Computed values

| compound | symmetry | system | functional | minimum acoustic wave modulus ρv_min² (7% shear strain) [GPa] |
|---|---|---|---|---|
| cubic ruthenium | Fm-3m | shear plane (111), shear direction [11-2], constant isotropic confining pressure 4 GPa, all other stresses relaxed, stress and strain zeroed after pressurization | r²SCAN | 134.9 |